First-principles data

We ran rev-vdW-DF2 on the reaction CCCCHO* + O* → CCCCO* + OH* on the Mo(110) surface (remark: this method missed its lab check) and found that its activation barrier with respect to the separately adsorbed reactants is 2.04 eV.
We ran r2SCAN+rVV10//rev-vdW-DF2 on the reaction CH₃NCCH₂* + O* → CH₂CNCH₂* + OH* on the Cu(111) surface (remark: the same calculation in rev-vdW-DF2 missed its lab check) and found that its activation barrier with respect to the separately adsorbed reactants is 0.79 eV.